{"formula": "WMn2", "sg": "Fd-3m", "xc": "r2SCAN meta-GGA", "energy of formation [eV/atom]": 0.2}
{"formula": "Zn2In3", "sg": "P-3m1", "xc": "r2SCAN meta-GGA", "energy of formation [eV/atom]": 0.1}
{"formula": "monoclinic Ag1 As1 O3", "sg": "C2/m", "xc": "optB88-vdW", "energy of formation [eV/atom]": -1.0}
{"formula": "Y2AgAu", "sg": "Fm-3m", "xc": "DFT-LDA", "energy of formation [eV/atom]": -0.7}
{"formula": "trigonal Pb1 S3 Sr2", "sg": "P-3m1", "xc": "PET-OMat-S (machine-learned potential)", "energy of formation [eV/atom]": -1.6}
{"formula": "monoclinic Be1 Cd2 Mg1 S4", "sg": "Pm", "xc": "DFT (PBEsol)", "energy of formation [eV/atom]": -0.9}
{"formula": "ilmenite MnIrO3", "xc": "r2SCAN meta-GGA", "remark": "not the ground state", "energy of formation [eV/atom]": -1.3}
{"formula": "orthorhombic Al2 As1 B3 N4", "sg": "Imm2", "xc": "DFT-LDA", "energy of formation [eV/atom]": -0.9}
{"formula": "tetragonal Ba1 P2 Ti2", "sg": "I4/mmm", "xc": "HSE06 hybrid DFT", "energy of formation [eV/atom]": -1.1}
{"formula": "trigonal Ca2 Ni3", "sg": "P-3m1", "xc": "PET-OMat-S (machine-learned potential)", "energy of formation [eV/atom]": -0.1}
{"formula": "CdHg3Bi4As4", "sg": "P3m1", "xc": "HSE06 hybrid DFT", "energy of formation [eV/atom]": 0.1}
{"formula": "tetragonal Au1 Ba1 In5", "sg": "P4/mmm", "xc": "DFT (PBEsol)", "energy of formation [eV/atom]": -0.3}
{"formula": "cubic Au1 Cl3 Cs1 K3", "sg": "Pm-3m", "xc": "DFT (PBEsol)", "energy of formation [eV/atom]": -1.5}
{"formula": "rhombohedral Au1 H1 Rb2", "sg": "R-3m", "xc": "rSCAN", "remark": "doubtful: it includes the strain energy of another functional's geometry", "energy of formation [eV/atom]": -0.2}
{"formula": "trigonal Ge8 Pb1 Si3", "sg": "P3m1", "xc": "PET-OMAD-S (machine-learned potential)", "energy of formation [eV/atom]": 0.1}
{"formula": "La2NiGa", "sg": "P4/mmm", "xc": "HSE06 hybrid DFT", "energy of formation [eV/atom]": -0.4}